Computed values

HISS predicts that a Si dangling bond (backed by three Si, a model of the Pb1 centre) near the interface of Si(001)/SiO2 interface (0.6 Å into the Si from interface 2, total charge 0, reaction: Si-H + NH3 → Si-NH2 + H2) (remark: one path at one site in one model; an end point may not be fully relaxed; more than one step, with one saddle converged; not checked against measurements) has an energy of the transition state relative to the neutral passivated site alone and NH3 in the gas of 2.07 eV.
r²SCAN gives Si dangling bond back-bonded to two N and one O near the Si4O5N2/Si(001) interface (1.9 Å into the amorphous Si4O5N2 from interface 1, total charge 0, reaction: Si-H + NH3 → Si-NH2 + H2) (remark: one path at one site in one model; a route with other bond changes is lower; an end point may not be fully relaxed; more than one step, with one saddle converged; not checked against measurements) an energy of the transition state relative to the neutral passivated site alone and NH3 in the gas of 2.18 eV.